Computed values

We ran G0W0 from r²SCAN on α-quartz SiO2 (P3221) and found that its calculated direct–fundamental quasiparticle gap difference (G₀W₀, electron–hole interaction neglected) is 0.31 eV.